Zr₂Ca₃O₇ (space group Cmc2₁) by DFT (r2SCAN) -> mass density 4.26 g/cm3, ΔE vs. competing phases 24 meV atom⁻¹, atomization energy per atom 6.64 eV/atom
CaIr2Be2 (space group I4/mmm), (101) surface by DFT (r2SCAN) -> work function Φ 2.72 eV
In₄SbP₃ (space group I4̄2m) by the study of doping limits (r2SCAN+rVV10, against HSE06's band edges) -> p-type doping limit relative to the valence band maximum -0.41 eV, EC − EF at the n-type doping limit -0.84 eV
V₂Ti₄TlO₄N₄ (space group P2₁/m), nonmagnetic calculation by DFT (r2SCAN) -> calculated bandgap 0.00 eV
Rh₆Co₅Ge (space group P3̄m1) by DFT (r2SCAN) -> formation enthalpy 0.01 eV/atom
HfCa₂O₄ (space group Pbca), (010) facet by DFT (r2SCAN) -> surface energy 1.20 J/m²
CdNa₃SbO₅ (space group P1̄), (21̄1) facet by DFT (r2SCAN) -> surface energy 0.92 J/m²
chalcopyrite Ga2AsP (space group I-42d) by DFT (r2SCAN) -> modulus of rigidity 53 GPa, Young's modulus (Y) 130 GPa